Calculated properties

1. Ti6In2N (space group P-3m1), at 3 GPa: PBEsol+DMFT calculated band gap 0.0 eV